| Crystal | Symmetry | System | Functional | Remark | Result |
|---|---|---|---|---|---|
| Hf | P63/mmc | coherent twin boundary on (10-12) | RPBE on r2SCAN geometries | not checked against measurements | planar fault energy 402 mJ/m² |
| InN | P63mc | inversion domain boundary of the type IDB* on (10-10), with 2×10²⁰ free electrons per cm³ | r2SCAN | not checked against measurements | planar fault energy 210 mJ/m² |
| NiAl | Pm-3m | antiphase boundary on (110), with a shift of 1/2[1-11], after sliding sideways from the ideal structure, under 3% tensile strain along the plane's normal, counting the work against that constant stress | PBEsol on r2SCAN geometries | the same calculation in r2SCAN missed its lab check | planar fault energy 436 mJ/m² |
| (111) intrinsic stacking fault in a zinc-blende In₀.₇₅Ga₀.₂₅P random alloy | - | segregation not included | HSE06 on r2SCAN geometries | the same calculation in r2SCAN missed its lab check | fault energy per unit area 20.2 mJ/m² |
| Mg | P6₃/mmc | (101̄2) coherent twin boundary | LDA on r2SCAN geometries | not checked against measurements | planar fault energy 133 mJ/m² |
| Ti | P6₃/mmc | I2-type BSF on (0001), 2% in-plane biaxial compression | PBEsol on r2SCAN geometries | not checked against measurements | planar fault energy 312 mJ/m² |
| SiC | P63mc | double Shockley stacking fault (6,2) on (0001), 4H polytype, Zhdanov numbers counted towards the Si face, under 3% tensile strain along the plane's normal, counting the work against that constant stress | HSE06 on r2SCAN geometries | not checked against measurements | planar fault energy 28.6 mJ/m² |
| Cu₃Au | Pm3̄m | SISF on (111), displacement 1/3[1̄1̄2], 3% out-of-plane tensile strain, constant-stress work term included | PBEsol on r2SCAN geometries | the same calculation in r2SCAN missed its lab check | planar fault energy 47.4 mJ/m² |
| BAs | F-43m | coherent twin boundary on (111), a rotation twin, under 3% tensile strain along the plane's normal, counting the work against that constant stress | LDA on r2SCAN geometries | not checked against measurements | planar fault energy -16.3 mJ/m² |
| BeTe | F4̄3m | (111) coherent twin boundary, rotational twin | PBEsol on r2SCAN geometries | not checked against measurements | planar fault energy 5.0 mJ/m² |
| InAs | F4̄3m | APB on (110), with an in-plane translation away from the ideal structure | PBEsol on r2SCAN geometries | not checked against measurements | planar fault energy 363 mJ/m² |
| Pt₃Ti | Pm3̄m | SISF on (111), displacement vector 1/3[1̄1̄2] | r2SCAN | this method missed its lab check | planar fault energy -51.8 mJ/m² |
| CdTe | F4̄3m | APB on (110), after in-plane rigid-body translation from the ideal structure, 3% tensile strain normal to the plane, including work against the constant stress | HSE06 on r2SCAN geometries | not checked against measurements | planar fault energy 971 mJ/m² |
| Pt | Fm3̄m | intrinsic stacking fault (ISF) on (111), ε_zz = +3% (z ∥ plane normal), enthalpy at the corresponding fixed σ_zz | PBEsol on r2SCAN geometries | not checked against measurements | planar fault energy 249 mJ/m² |
| GaAs | P6₃mc | (0001) I3 (T2) stacking fault | LDA on r2SCAN geometries | not checked against measurements | planar fault energy -58.7 mJ/m² |
| AlAs | F4̄3m | APB on (110), with in-plane displacement from the ideal configuration, n-type, carrier density 10×10²⁰ cm⁻³ | LDA on r2SCAN geometries | not checked against measurements | planar fault energy 865 mJ/m² |